r2SCAN gives orthorhombic Fr₂Se₃(110) (Cmc2₁) (6.5 Å film) a conduction band minimum below the vacuum level of 2.15 eV.
GAM predicts that S substituting for N (6-fold site) in Sr2BN2F (Pnma) (1 in 16) has a calculated energy separation between the highest filled and lowest empty states of 0.887 eV.